Calculated properties

oxygen-vacancy–chlorine complex near the interface of an amorphous SiO₂ film on amorphous InGaZnO₄ (distance from interface 1 into the amorphous SiO₂: 0.3 Å) was studied in HSE06 (remark: one site in one model; a nearby site is lower; a lower state of another sort isn't counted; not checked against measurements), where its passivation reaction energy (negative if exothermic) exchanging atoms with Cl2 molecules (Fermi level at mid-gap of amorphous InGaZnO4) equals -0.46 eV and its passivation reaction energy (negative if exothermic) from HCl, releasing 1/2 H2 (Fermi level at mid-gap of amorphous InGaZnO4) equals 0.52 eV.